* MgAl$_{4}$B$_{2}$O$_{10}$ (space group P2$_{1}$/c): r2SCAN net magnetic moment 0.00 μB/atom
* GdLu2Al5O12 (space group I-42d): HSE06 calculated least direct gap 6.25 eV